DFT results

Calculations on CuBiSCl2 (Cmcm) (+2% uniaxial strain along [100], other dimensions held) with PET-OMat-S+D3(BJ) (machine-learned potential) yield a strain energy of 1.773 meV atom⁻¹ and a uniaxial stress (tension positive) of 1.321 GPa.
Calculations on Mn₆ZnGeC₂ (P4/mmm) (uniaxial [001] strain of +0.5%) with SevenNet-l3i5 (machine-learned potential) yield a strain energy of 0.208 meV atom⁻¹ and a uniaxial stress (tension positive) of 1.154 GPa.
Calculations on CaPt₅ (P6/mmm) (+1% equibiaxial strain in (112̄0)) with PET-OMat-S (machine-learned potential) yield a strain energy of 3.080 meV atom⁻¹ and a mean in-plane stress σ∥ (positive = tensile) of 2.671 GPa.
With CHGNet 0.3.0 (machine-learned potential), we obtain for In₆WO₁₂ (R3̄) (uniaxial [112̄0] strain of +2%) a strain energy of 1.487 meV atom⁻¹ and a uniaxial stress (tension positive) of 1.928 GPa.
Calculations on Ga₆AsN₅ (P31m) (+1.2% equibiaxial strain in (0001)) with GFN1-xTB (tight binding) yield a strain energy of 2.374 meV atom⁻¹ and a mean in-plane stress σ∥ (positive = tensile) of 2.134 GPa.
With MACE-MPA-0 (machine-learned potential), we obtain for ordered Ge₀.₇₅Sn₀.₂₅ (P4̄m2) (+2% equibiaxial strain in (100)) a strain energy of 6.283 meV atom⁻¹ and a mean in-plane stress σ∥ (positive = tensile) of 1.875 GPa.
With GGA-PBE, we obtain for a two-dimensional crystal of HfS₂ (uniaxial Δa/a0 = +4% at fixed transverse dimensions, with a the shortest lattice vector) a strain energy of 13.83 meV atom⁻¹ and a uniaxial stress (tension positive) of 2.868 N/m.
Calculations on a two-dimensional crystal of ZnO (biaxial in-plane strain ε = +1.5%) with r²SCAN yield a strain energy of 10.58 meV atom⁻¹ and an average in-plane stress (tensile positive) of 2.693 N/m.
With GGA-PBE, we obtain for ordered In₀.₅Ga₁.₅O₃ (Cm) (-1% equibiaxial strain in (010)) a strain energy of 2.078 meV atom⁻¹ and a mean in-plane stress σ∥ (positive = tensile) of -2.822 GPa.
Calculations on a two-dimensional crystal of WPCl (biaxial in-plane strain ε = +4%) with GGA-PBE yield a strain energy of 33.91 meV atom⁻¹ and an average in-plane stress (tensile positive) of 4.344 N/m.
Calculations on Nb₃Te₄ (P6₃/m) (uniaxial [11̄00] strain of -3%) with SevenNet-0 (machine-learned potential) yield a strain energy of 4.235 meV atom⁻¹ and a uniaxial stress (tension positive) of -1.682 GPa.
With PET-OMAD-S (machine-learned potential), we obtain for ordered Ga₀.₅Al₁.₅O₃ (Pm) (+0.8% equibiaxial strain in (001)) a strain energy of 1.950 meV atom⁻¹ and a mean in-plane stress σ∥ (positive = tensile) of 4.089 GPa.
With r2SCAN+D3(BJ)-ATM, we obtain for NaGe₂N₃ (Cmc2₁) (uniaxial [010] strain of -1.5%) a strain energy of 1.845 meV atom⁻¹ and a uniaxial stress (tension positive) of -3.243 GPa.
Calculations on CoNi2Si6 (Immm) (-0.5% biaxial strain in the (001) plane) with GFN1-xTB (tight binding) yield a strain energy of 0.264 meV atom⁻¹ and a mean in-plane stress σ∥ (positive = tensile) of -0.793 GPa.
Calculations on D019 Ti3Ga (P63/mmc) (-0.75% biaxial strain in the (0001) plane) with GGA-PBEsol yield a strain energy of 1.452 meV atom⁻¹ and a mean in-plane stress σ∥ (positive = tensile) of -2.040 GPa.
With GGA-PBE, we obtain for Ta₃W₂Ru₅ (P2/m) (-1% equibiaxial strain in (001)) (remark: doubtful) a strain energy of 3.916 meV atom⁻¹.
With non-SCC DFTB (tight binding), we obtain for α-quartz SiO2 (P3221) (+2% uniaxial strain along [0001]) a strain energy of 1.064 meV atom⁻¹ and a uniaxial stress (tension positive) of 1.364 GPa.
Calculations on a two-dimensional crystal of MoS₂ (+0.8% in-plane uniaxial strain perpendicular to the shortest lattice vector) with REBO (force field) yield a strain energy of 0.811 meV atom⁻¹ and a uniaxial stress (tension positive) of 1.121 N/m.
Calculations on C₂SiN₄ (Cc) ([010]–[001] shear strain: +1.5%) with MACE-MPA-0 (machine-learned potential) yield a strain energy of 0.506 meV atom⁻¹ and a shear stress of 1.401 GPa.
Calculations on a two-dimensional crystal of ScSbSe₂Te (biaxial in-plane strain ε = +2%) with WC yield a strain energy of 6.506 meV atom⁻¹ and an average in-plane stress (tensile positive) of 1.774 N/m.
With PET-OMat-S (machine-learned potential), we obtain for grattarolaite (Fe₃PO₇) (-2.25% equibiaxial strain in (0001)) (remark: not the ground state) a strain energy of 6.366 meV atom⁻¹ and a mean in-plane stress σ∥ (positive = tensile) of -3.742 GPa.
With CHGNet 0.3.0 (machine-learned potential), we obtain for ordered Ge₁.₅Si₁.₅N₄ (Cc) ((001)-plane biaxial strain: +3%, cell clamped out of plane) a strain energy of 23.62 meV atom⁻¹ and a mean in-plane stress σ∥ (positive = tensile) of 10.30 GPa.
With MACE-MPA-0 (machine-learned potential), we obtain for SnWO5 (Pmc21) (-2% uniaxial strain along [001]) a strain energy of 0.633 meV atom⁻¹ and a uniaxial stress (tension positive) of -0.554 GPa.
Calculations on Ta2W2Se5Te3 (P3m1) (+3% biaxial strain in the (0001) plane) with rev-vdW-DF2 yield a strain energy of 21.97 meV atom⁻¹ and a mean in-plane stress σ∥ (positive = tensile) of 4.916 GPa.